Computed values

## entrance-channel complex of gas-phase protonolysis, Ti(CH3CH(CH3)O)4 + HCOOH → Ti(CH3CH(CH3)O)3(HCOO) + CH3CH(CH3)OH, singlet
ωB97M-V//ωB97X-D3(BJ) results
remark: not checked against measurements
H(298 K) − ΣH(free reactants, 298 K): -66.6 kJ/mol

## product complex (PC) of the gas-phase ligand-exchange reaction VCl4 + Al(N(CH3)2)3 ⟶ V(N(CH3)2)Cl3 + Al(N(CH3)2)2Cl, doublet
r2SCAN-D4//ωB97X-D3(BJ) results
remark: not checked against measurements
H(298 K) − ΣH(free reactants, 298 K): -241.3 kJ/mol

## initial complex formed between W(OH)3Cl2 and H2O in the gas phase before protolytic cleavage to W(OH)4Cl and HCl, doublet
PBE0-D3(BJ)//ωB97X-D3(BJ) results
remark: not checked against measurements; strong spin-orbit coupling is left out
H(298 K) − ΣH(free reactants, 298 K): -56.9 kJ/mol

## product complex (PC) for HfH(CH3O)3 + H2 → HfH2(CH3O)2 + CH3OH (protolysis, gas phase), singlet
r2SCAN-D4//ωB97X-D3(BJ) results
remark: not checked against measurements
H(298 K) − ΣH(free reactants, 298 K): 114.0 kJ/mol

## reactant complex of the gas-phase protolysis Pt(CH3)2(cod) + (CH3)2NNH2 → Pt(CH3N(CH3)NH)(CH3)(cod) + CH4, singlet; cod: 1,5-cyclooctadiene
r2SCAN-D4//ωB97X-D3(BJ) results
remark: not checked against measurements
H(298 K) − ΣH(free reactants, 298 K): -28.6 kJ/mol

## reactant complex of the gas-phase oxidative addition Rh(C2H4)(acac) + HF → RhH(C2H4)(acac)F, singlet; acac: acetylacetonate
r2SCAN-D4//ωB97X-D3(BJ) results
remark: not checked against measurements
H(298 K) − ΣH(free reactants, 298 K): -63.9 kJ/mol

## post-reaction complex of the abstraction MoCl5 + GeH3 → MoCl4 + GeH3Cl in the gas phase, triplet
r2SCAN-D4//ωB97X-D3(BJ) results
remark: not checked against measurements
H(298 K) − ΣH(free reactants, 298 K): -221.9 kJ/mol

## the product complex of the gas-phase abstraction TaCl5 + GeH3 → TaCl4 + GeH3Cl, doublet
r2SCAN-D4//ωB97X-D3(BJ) results
remark: not checked against measurements; strong spin-orbit coupling is left out
H(298 K) − ΣH(free reactants, 298 K): -58.0 kJ/mol

## reactant complex of the gas-phase oxygen transfer Cu(hfac) + N2O → CuO(hfac) + N2, singlet; hfac: hexafluoroacetylacetonate
PBE0-D3(BJ)//ωB97X-D3(BJ) results
remark: not checked against measurements
H(298 K) − ΣH(free reactants, 298 K): -77.1 kJ/mol

## pre-reactive complex for gas-phase ligand exchange between CuI and AlH(CH3)2 to form CuH and Al(CH3)2I, singlet
PW6B95-D3(BJ)//ωB97X-D3(BJ) results
remark: not checked against measurements
H(298 K) − ΣH(free reactants, 298 K): -131.1 kJ/mol

## product adduct in the gas-phase ligand-exchange reaction of MoF5 with TiCl4 to give MoClF4 and TiCl3F, doublet
PW6B95-D3(BJ)//ωB97X-D3(BJ) results
remark: not checked against measurements
H(298 K) − ΣH(free reactants, 298 K): -58.8 kJ/mol

## product complex of the gas-phase silylation Co(acac)2 + SiH2Cl2 → Co(SiHCl2)(acac) + Hacac, quartet; Hacac: acetylacetone (enol), acac: acetylacetonate
ωB97M-V//ωB97X-D3(BJ) results
remark: not checked against measurements
H(298 K) − ΣH(free reactants, 298 K): 57.7 kJ/mol

## reactant complex of the gas-phase reaction MoCp2 + SiH(OSiH3)3 → MoH(Si(OSiH3)3)Cp2, triplet; second reactant: a molecular model of a hydride; surface modeled: silica
r2SCAN-D4//ωB97X-D3(BJ) results
remark: not checked against measurements
H(298 K) − ΣH(free reactants, 298 K): -22.1 kJ/mol

## pre-reactive complex for gas-phase ligand exchange between TaH3F2 and BH3 to form TaH4F and BH2F, singlet
ωB97M-V//ωB97X-D3(BJ) results
remark: not checked against measurements
H(298 K) − ΣH(free reactants, 298 K): -178.7 kJ/mol

## reactant complex of the gas-phase protolysis WOF4 + HN(CH3)2 → WO(N(CH3)2)F3 + HF, singlet
r2SCAN-D4//ωB97X-D3(BJ) results
remark: not checked against measurements
H(298 K) − ΣH(free reactants, 298 K): -118.3 kJ/mol

## reactant complex of the gas-phase abstraction Ru(cymene)(chd) + CH3 → Ru(cyclo[C(CH(CH3)2)CHCHC(CH2)CHCH])(chd) + CH4, doublet; chd: 1,3-cyclohexadiene, cymene: p-cymene
PW6B95-D3(BJ)//ωB97X-D3(BJ) results
remark: not checked against measurements
H(298 K) − ΣH(free reactants, 298 K): -5.0 kJ/mol

## the reactant complex of the gas-phase protolysis InCl3 + CH3CH(CH3)OH → In(CH3CH(CH3)O)Cl2 + HCl, singlet
r2SCAN-D4//ωB97X-D3(BJ) results
remark: not checked against measurements
H(298 K) − ΣH(free reactants, 298 K): -101.4 kJ/mol

## the reactant complex of the gas-phase protolysis Ti(CH3CH(CH3)O)4 + N2H4 → Ti(CH3CH(CH3)O)3(NH2NH) + CH3CH(CH3)OH, singlet
ωB97M-V//ωB97X-D3(BJ) results
remark: not checked against measurements
H(298 K) − ΣH(free reactants, 298 K): -58.1 kJ/mol

## the reactant complex of the gas-phase protolysis Rh(hfac)(CO)2 + HN(CH3)2 → Rh(N(CH3)2)(CO)2 + Hhfac, singlet; Hhfac: hexafluoroacetylacetone (enol), hfac: hexafluoroacetylacetonate
r2SCAN-D4//ωB97X-D3(BJ) results
remark: not checked against measurements
H(298 K) − ΣH(free reactants, 298 K): -42.8 kJ/mol

## product adduct in the gas-phase ligand-exchange reaction of PtCl2(CO)2 with In(CH3)3 to give Pt(CH3)Cl(CO)2 and In(CH3)2Cl, singlet
ωB97M-V//ωB97X-D3(BJ) results
remark: not checked against measurements
H(298 K) − ΣH(free reactants, 298 K): -168.0 kJ/mol

## prereaction complex for gas-phase formation of Ni(SiH2Cl)Cl3 from NiCl2 and SiH2Cl2 by oxidative addition (OA), triplet
ωB97M-V//ωB97X-D3(BJ) results
remark: not checked against measurements
H(298 K) − ΣH(free reactants, 298 K): -41.3 kJ/mol

## product complex of the gas-phase ligand exchange Pt(CH3)2(cod) + Al(N(CH3)2)3 → Pt(N(CH3)2)(CH3)(cod) + Al(N(CH3)2)2(CH3), singlet; cod: 1,5-cyclooctadiene
PW6B95-D3(BJ)//ωB97X-D3(BJ) results
remark: not checked against measurements
H(298 K) − ΣH(free reactants, 298 K): -50.9 kJ/mol

## reactant complex (RC) of Ir(Me-amd)(CO)2 + HI → IrH(Me-amd)I(CO)2, a gas-phase oxidative addition, singlet; Me-amd: N,N'-dimethylacetamidinate
ωB97M-V//ωB97X-D3(BJ) results
remark: not checked against measurements
H(298 K) − ΣH(free reactants, 298 K): -34.7 kJ/mol

## product adduct in the gas-phase ligand-exchange reaction of WH(O)F3 with SiH4 to give WH2(O)F2 and SiH3F, singlet
ωB97M-V//ωB97X-D3(BJ) results
remark: not checked against measurements
H(298 K) − ΣH(free reactants, 298 K): -37.0 kJ/mol